First-principles data

PBEsol gives Ba2As [P-3m1] (compare: mixture) a PBEsol band gap of 0.00 eV.